Simulation summary

crystal & space group & system & theory & result \\
\hline
FeSi-type RuSi & P213 & - & PBEsol+DMFT & maximum dynamically screened moment of a d shell in the paramagnetic state 0.054 μB; maximum short-time (τ = 0) d-shell moment 1.418 μB \\
Ta3TiVC5 & R3m & neutral V vacancy, 40-atom cell & PBEsol+DMFT & maximum dynamically screened moment of a d shell in the paramagnetic state 0.181 μB; maximum short-time (τ = 0) d-shell moment 1.745 μB \\
Mn$_{4}$Co$_{5}$Ni & P4/mmm & - & PBEsol+DMFT & maximum dynamically screened moment of a d shell in the paramagnetic state 3.276 μB; maximum short-time (τ = 0) d-shell moment 3.504 μB \\
SrCoGe$_{2}$(11-20) & R-3m & 8.0 Å film & PBEsol+DMFT & maximum dynamically screened moment of a d shell in the paramagnetic state 0.580 μB; maximum short-time (τ = 0) d-shell moment 1.459 μB; quasi-particle mass in units of the bare band mass 1.500 \\